First-principles data

Task: estimate the DFT (r2SCAN) result for monoclinic Zr4NiSi4 in C2/m, no. 12.
Answer: ρλ figure of merit along the worst transport axis 25.1 ×10⁻¹⁶ Ω m²